First-principles data

## lutetium tantalum oxide LuTaO$_4$ (I4$_1$/amd)
PBEsol results
remark: without LO-TO splitting
ω$_{max}$(Γ): 928 1/cm

## Pt-Cu-Al compound Pt$_3$Cu$_3$Al$_2$ (Pmmm)
PBEsol results
remark: without LO-TO splitting
ω$_{max}$(Γ): 339 1/cm

## Sn3Te4 (P21/c)
rVV10 results
remark: without LO-TO splitting
ω$_{max}$(Γ): 145 1/cm

## Nb2TaW6 (C2/m)
PBEsol results
remark: without LO-TO splitting
ω$_{max}$(Γ): 258 1/cm

## strontium zinc telluride SrZn$_5$Te$_6$ (C2/m)
PET-MAD-S 1.6 (machine-learned potential) results
remark: without LO-TO splitting
ω$_{max}$(Γ): 186 1/cm

## Al-Ni-Ag compound Al$_4$Ni$_3$Ag (P-4m2)
EAM (force field) results
remark: without LO-TO splitting
ω$_{max}$(Γ): 297 1/cm

## ZrSiC$_2$ (P6$_3$mc)
PET-OMAD-S (machine-learned potential) results
remark: without LO-TO splitting
ω$_{max}$(Γ): 815 1/cm

## Pb$_2$P$_2$O$_5$ (Immm)
SevenNet-l3i5 (machine-learned potential) results
remark: without LO-TO splitting
ω$_{max}$(Γ): 815 1/cm

## iron gallium phosphide Fe$_8$GaP$_4$ (I4/m)
MACE-MPA-0 (machine-learned potential) results
remark: without LO-TO splitting
ω$_{max}$(Γ): 355 1/cm

## Sr-Pd-Ni-Ga compound SrPdNiGa$_5$ (Imm2)
PET-OMat-S (machine-learned potential) results
remark: without LO-TO splitting
ω$_{max}$(Γ): 295 1/cm

## Nb$_3$TiC$_2$Sn$_2$ (P3m1)
PBEsol results
remark: without LO-TO splitting
ω$_{max}$(Γ): 657 1/cm

## ordered Mg$_{0.5}$Zn$_{0.5}$ZrPt$_2$ (R-3m)
PBEsol results
remark: without LO-TO splitting
ω$_{max}$(Γ): 286 1/cm

## Hf-Ni compound HfNi$_3$ (Pmmn)
PBEsol results
remark: without LO-TO splitting
ω$_{max}$(Γ): 268 1/cm

## CrTi5HfN7 (R3m)
PET-OMat-S (machine-learned potential) results
remark: without LO-TO splitting
ω$_{max}$(Γ): 576 1/cm

## Cu-Ta-Nb-Ru compound CuTa$_3$Nb$_2$Ru$_6$ (P4mm)
SevenNet-l3i5 (machine-learned potential) results
remark: without LO-TO splitting
ω$_{max}$(Γ): 240 1/cm

## Ni-Ru-Al compound Ni$_2$RuAl$_4$ (R3m)
MACE-MPA-0 (machine-learned potential) results
remark: without LO-TO splitting
ω$_{max}$(Γ): 339 1/cm

## C$_{30}$H$_{32}$N$_2$O$_2$ (P-1)
r2SCAN+D3(BJ) results
remark: without LO-TO splitting
ω$_{max}$(Γ): 3209 1/cm

## Pb$_6$Si$_3$C (I-4m2)
PET-OMat-S (machine-learned potential) results
remark: without LO-TO splitting
ω$_{max}$(Γ): 461 1/cm

## 4H-Ge, [0001], [11-20] shear strain component = +3%
optB88-vdW results
remark: doubtful: differences from other cells or methods may come from unequal k-meshes, smearings or other settings; without LO-TO splitting
ω$_{max}$(Γ): 273 1/cm
observed: unstrained Ge (diamond type, Fd-3m): highest zone-centre phonon 301 cm⁻¹ (Raman scattering)

## Au-Cu-Ag-Sn compound AuCuAgSn (Ama2)
PET-OMat-S (machine-learned potential) results
remark: without LO-TO splitting
ω$_{max}$(Γ): 164 1/cm

## CoFe6Ni7 (P4/mmm)
PET-OMat-S (machine-learned potential) results
remark: without LO-TO splitting
ω$_{max}$(Γ): 283 1/cm

## ScZrTaO6 (P-31c)
PBEsol results
remark: without LO-TO splitting
ω$_{max}$(Γ): 740 1/cm

## thallium ytterbium sulfide TlYbS$_2$ (P6$_3$/mmc)
MACE-MPA-0 (machine-learned potential) results
remark: doubtful: it relaxed to a cell whose proportions differ from the given one's by over 8%; without LO-TO splitting
ω$_{max}$(Γ): 232 1/cm

## sodium uranium selenide NaUSe$_4$ (R-3m)
r2SCAN results
remark: without LO-TO splitting
ω$_{max}$(Γ): 214 1/cm